Calculated properties

Task: estimate the r2SCAN+rVV10 result for the reaction Ru(dmpd)2 → C14H21Ru* + H* (by C-H scission; Ru(dmpd)2 = bis(2,4-dimethylpentadienyl)ruthenium) at a full inhibitor layer of butanethiol (bound by BuSH → C4H9S* + ½ H2; 6.1 per nm²), less one molecule per cell, on clean copper (111) surface (surface cell area 1.48 nm²) (remark: a surface atom is drawn up, over an unknown barrier; an unconfirmed saddle).
Answer: Bader net atomic charge of the reacting Cu at the saddle point 0.46 e, Bader net atomic charge of the reacting C at the saddle point -0.15 e and Bader net atomic charge of the reacting H at the saddle point -0.07 e